DFT results

DFT (PBEsol) run on BeCd2 (space group C2/c) (remark: doubtful: the cell and its end members may not have kept one structure) finished: enthalpy of mixing ΔH_mix with respect to pure P63/mmc beryllium and P63/mmc cadmium = 240.3 meV atom⁻¹